formula; space group; functional; density [g/cm³]; energy relative to the most stable decomposition products [meV per atom]; cohesive energy per atom [eV per atom]
TlTcO4Cl2; I-4; r2SCAN+rVV10; 3.94; 149; 3.93